DFT results

GGA-PBEsol predicts that Sc₂S (space group P4/nmm) has a volume of 20.0 Å³/atom.
r²SCAN gives Hg3BiI3 (space group Pm) a volume of 40.8 Å³/atom.